r2SCAN+rVV10 on rev-vdW-DF2 geometries gives an ordered monolayer of the thiol C11H22S (R-SH → RS* + ½ H2, R = undec-10-enyl) on (111) face of bare iridium (5.24 molecules per square nanometre, with 1 in the computational cell) (remark: not checked against measurements) a work function of the bare surface of 5.64 eV.
optB88-vdW on rev-vdW-DF2 geometries gives an ordered monolayer of the amine C8H19N (R-NH2 → RNH2*, R = octyl) on (110) face of bare tantalum (4.35 molecules per square nanometre, with 1 in the computational cell) (remark: not checked against measurements; noisy by about 0.05 eV) a work function of the bare surface of 4.99 eV.
optB88-vdW on rev-vdW-DF2 geometries gives an ordered monolayer of the alcohol C8H18O (R-OH → RO* + H*, R = octyl, H* on a surface anion) on clean (110) facet of RuO2 (3.4 molecules per square nanometre, with 2 in the computational cell) (remark: not checked against measurements; r2SCAN+rVV10's magnetism here may be an artefact; noisy by about 0.05 eV) a work function of the bare surface of 5.76 eV.
rev-vdW-DF2 predicts that an ordered monolayer of the carboxylic acid C13H26O2 (R-COOH → RCOO* + ½ H2, R = dodecyl) on bare Ti(0001) (5.39 molecules per nm², 2 per cell) (remark: not checked against measurements; r2SCAN+rVV10's magnetism here may be an artefact) has a work function of the bare surface of 4.56 eV.
BEEF-vdW on rev-vdW-DF2 geometries gives an ordered monolayer of the amine C18H39N (R-NH2 → RNH2*, R = octadecyl) on (111) face of bare aluminum (4.15 molecules per square nanometre, with 2 in the computational cell) (remark: not checked against measurements) a work function of the bare surface of 4.27 eV.
optB88-vdW on rev-vdW-DF2 geometries predicts that an ordered monolayer of the alcohol C18H38O (R-OH → RO* + ½ H2, R = octadecyl) on (100) face of bare copper (3.94 molecules per square nanometre, with 1 in the computational cell) (remark: not checked against measurements; noisy by about 0.05 eV) has a work function of the bare surface of 4.82 eV.